At the r2SCAN+D4 level, KAuO2 (100) in Cmcm (4.3 Å thick layer) shows a surface energy of 0.3 J/m². According to GGA-PBEsol, Sr substituting for Ba in BaMg2AuAg in I4mm (1 in 5) has an average DOS within approximately ±0.4 eV of the Fermi level of 0.518 states/eV per atom. According to optB88-vdW, Mo incorporated on the Nb sublattice in NbV2 in Fd-3m (substituted fraction x = 1/8) (remark: doubtful: it includes the strain energy of another functional's geometry) has a substitution energy of 0.0 eV. At the r2SCAN+rVV10 level, In substituting for Mo (site 3 of 3) in Mo7CrN8 in P3m1 (1 in 14) shows an average DOS within approximately ±0.4 eV of the Fermi level of 0.376 states/eV per atom, a spin polarisation near the Fermi level of -10.98 %, a total spin moment per cell of 3.603 Bohr magnetons and a maximum site-projected spin moment of 2.055 Bohr magnetons. According to AM05, a neutral Pb-site vacancy (next to 3 Se and 3 Te) in Pb4SSeTe2 in R-3m (32-atom cell, chemical potentials of the pure elements) (remark: doubtful: it includes the strain energy of another functional's geometry) has a ΔE_f of 2.4 eV. According to PBEsol+SOC, Ga incorporated on the Ge sublattice in wurtz-stannite Li2CdGeO4 (substituted fraction x = 1/4) has a total spin moment per cell of 0.999 Bohr magnetons, a maximum site-projected spin moment of 0.335 Bohr magnetons and a maximum magnitude of the site-projected orbital moment of 0.003 Bohr magnetons. At the MS-PBEl level, V2Sn2SSe7 in Cm shows an average DOS within approximately ±0.4 eV of the Fermi level of 0.393 states/eV per atom, a spin polarisation near the Fermi level of 52.88 % and a maximum site-projected spin moment of 1.359 Bohr magnetons. According to evGW@r2SCAN, As incorporated on the P sublattice in CaCo2P2 in P3221 (doped with 16.7% arsenic) (remark: doubtful) has a calculated largest energy gap near the Fermi level of 0.540 eV and a calculated electronic gap between occupied and empty levels of 0.540 eV. According to r²SCAN, As substituting for Au in TiAu2 in I4/mmm (1 in 18) has a lattice parameter a of 3.429 Å, a c of 8.647 Å, a mean distance between the dopant and its 10 nearest neighbours of 2.808 Å and a ΔV/V (per-atom volumes) of 0.443 %. At the HISS level, RaGaAs (11-20) in P3m1 (10.9 Å thick layer) (remark: doubtful: it includes the strain energy of another functional's geometry) shows a surface energy of 0.4 J/m². At the GGA-PBEsol level, ScSnTe (101) in P4/nmm (11.1 Å thick layer) (remark: doubtful) shows an average DOS within approximately ±0.2 eV of the Fermi level of 0.629 states/eV per atom. At the GFN1-xTB (tight binding) level, Sb incorporated on the Se sublattice (site 3 of 3) in Nb2W2S5Se3 in P1 (substituted fraction x = 1/6) shows an average DOS within approximately ±0.4 eV of the Fermi level of 0.657 states/eV per atom. At the r²SCAN level, MnPt4Ni5 in P4/m shows an average volume per atom of 13 A^3/atom. According to r2SCAN+rVV10, a neutral Se-site vacancy (next to 3 Pt) in TaPtS2Se2 in P3m1 (periodic cell with 24 atoms) has a mean outward relaxation of the nearest neighbours around the defect of -0.036 Å and a maximum host-atom displacement Δr_max of 0.135 Å. At the AM05 level, Hf6In5Sb in Cmmm shows a calculated band gap of 0.0 eV. According to HSE12, Cr substituting for Al in fluorite-type PtAl2 in Fm-3m (1 in 16) has an average DOS within approximately ±0.4 eV of the Fermi level of 0.312 states/eV per atom, a spin polarisation near the Fermi level of 2.13 %, a total spin moment per cell of 3.765 Bohr magnetons and a maximum site-projected spin moment of 3.830 Bohr magnetons. At the vdW-DF3-opt1 level, the (100) surface of V7Sn in I4/mmm (10.6 Å film) (remark: doubtful: it includes the strain energy of another functional's geometry) shows a surface energy of 2.4 J/m². At the r2SCAN+rVV10 level, Au incorporated on the Ni sublattice in NiAs-type NiPo (substituted fraction x = 1/16) shows an average DOS within approximately ±0.4 eV of the Fermi level of 0.614 states/eV per atom. According to PET-MAD-S 1.6 (machine-learned potential), Ru2RhPt in P4mm has a Hill-averaged shear modulus G_H of 140.4 GPa, a Hill-averaged Young's modulus of 356.6 GPa, an elastic constant C11 of 493.4 GPa, an elastic constant C12 of 107.9 GPa, an elastic constant C13 of 181.2 GPa and an elastic constant C33 of 395.9 GPa. At the optB88-vdW level, C substituting for N (next to 1 Nb, 1 Ta and 4 Ti) in Ti2TaNbN4 in I4/mmm (1 in 20) shows an average DOS within approximately ±0.4 eV of the Fermi level of 0.430 states/eV per atom. According to HSE, Cd2Mg5ZnTe8 in Amm2 has a calculated band gap of 2.5 eV. According to MACE-MPA-0 (machine-learned potential), the (010) surface of Bi5Sb7 in Cm (13.2 Å film) (remark: doubtful: the cells may differ in a second way, such as a distortion that only some of them made, so their differences needn't come from the stated change) has a surface energy of 0.3 J/m². According to r2SCAN+SOC, Sc8BiSb3S4 in Fmm2 has a calculated band gap of 0.0 eV. According to HISS, La4SnSe3 in I4/mmm has an average DOS within approximately ±0.2 eV of the Fermi level of 0.338 states/eV per atom. According to GGA-PBEsol, K5SrNa2Ag4As4 in P1 (dopants close together) (remark: doubtful: the reference from which the result counts may be unsound) has an energy change ΔE on forming the pair from isolated defects of -0.080 eV. According to r²SCAN, Cd incorporated on the In sublattice in Sc2InAlC in P4/mmm (substituted fraction x = 1/6) has a lattice parameter a of 4.611 Å, a c of 3.996 Å, a mean distance between the dopant and its 12 nearest neighbours of 3.114 Å and a ΔV/V (per-atom volumes) of -0.072 %. At the r2SCAN+SOC level, MoSi2-type Au2Al shows an average volume per atom of 16 A^3/atom. According to r2SCAN+rVV10, a neutral Hf vacancy (3-fold site) in Hf3AlC2 MAX phase in P63/mmc (36-atom cell) has an average DOS within approximately ±0.4 eV of the Fermi level of 0.272 states/eV per atom. At the r2SCAN+D3(BJ) level, Sc substituting for Cu in CuSiO3 in Pmma (25% Sc) (remark: not the ground state) shows a lattice parameter a of 9.025 Å, a lattice parameter b of 2.853 Å, a c of 4.637 Å, a mean distance between the dopant and its 4 nearest neighbours of 2.013 Å and a ΔV/V (per-atom volumes) of 4.803 %. At the HISS level, Ir2CoPt (11-20) in R3m (5.4 Å thick layer) (remark: doubtful: it includes the strain energy of another functional's geometry) shows a surface energy of 2.7 J/m². At the r²SCAN level, Cu incorporated on the Zn sublattice in SrLa3Zn2 in P4/mmm (substituted fraction x = 1/8) (remark: doubtful) shows a total spin moment per cell of 2.002 Bohr magnetons and a maximum site-projected spin moment of 0.259 Bohr magnetons. According to GGA-PBEsol, IrIn2 (101) in I4/mcm (12.8 Å thick layer) has a work function Φ of 4.5 eV.